Simulation summary

At the HSE06 on r2SCAN geometries level, an O atom (bonded to 3 In and 1 Ga at 2.06 to 2.26 Å) in non-crystalline In–Ga–Zn oxide with [In]:[Ga]:[Zn] = 3:2:1 (melt-quench model no. 4, without defects) (remark: such values missed their lab check; a learned potential made the glass) shows a C_Q (e²qQ/h) of ¹⁷O of -2.73 MHz. According to HSE06 on r2SCAN geometries, an O atom (bonded to 4 In; 3.39 Å from the defect) at an O vacancy (charge +2; the missing O was bonded to 3 In and 1 Zn; nearest metals In at 2.0 Å, Zn at 2.4 Å, In at 2.5 Å, In at 2.6 Å and Zn at 3.2 Å) in amorphous oxide of In and Zn in the atomic ratio 2:1 (remark: such values missed their lab check; a learned potential made the glass; the sign means little, as η is near 1) has a C_Q (e²qQ/h) of ¹⁷O of 2.01 MHz. According to HSE06 on r2SCAN geometries, an O atom (bonded to 2 Ga and 1 Zn; to 3 Ga without the defect; 3.07 Å from the defect) at interstitial H (charge +1; as a hydroxyl; nearest metals Ga at 2.2 Å, Ga at 2.4 Å, Ga at 2.6 Å, Ga at 3.1 Å and Zn at 3.3 Å) in amorphous Ga-Zn oxide (Ga:Zn = 2:1) (remark: such values missed their lab check; a learned potential made the glass) has a C_Q (e²qQ/h) of ¹⁷O of -4.95 MHz. According to HSE06 on r2SCAN geometries, an O atom (bonded to 1 In, 1 Ga and 1 Zn; 3.86 Å from the defect) at interstitial H (charge -1; as a hydroxyl; nearest metals Ga at 2.5 Å, In at 2.7 Å, In at 2.8 Å, In at 3.2 Å and Ga at 3.2 Å) in amorphous In-Ga-Zn oxide (In:Ga:Zn = 1:4:1) (remark: such values missed their lab check; a learned potential made the glass; metals trap two of the electrons, and in HSE06 such forms are almost never as stable as charge +1) has a C_Q (e²qQ/h) of ¹⁷O of 5.27 MHz.